Computed values

Be2Zn2SeS3 (C2) / r2SCAN+D3(BJ) / mean electronic relative permittivity: 5.434 / long-wavelength refractive index (mean over directions): 2.331
SnSiGe3O9 (C2, no. 5) / DFT (PBEsol) / mean electronic relative permittivity: 4.015 / long-wavelength refractive index (mean over directions): 2.004
Sn2SeS3 (R-3m, no. 166) / DFT (PBEsol) (remark: doubtful) / mean electronic relative permittivity: 8.021 / long-wavelength refractive index (mean over directions): 2.832
RbK3Po2 (P-4m2) / r2SCAN+D3(BJ)-ATM / mean electronic relative permittivity: 3.571 / long-wavelength refractive index (mean over directions): 1.890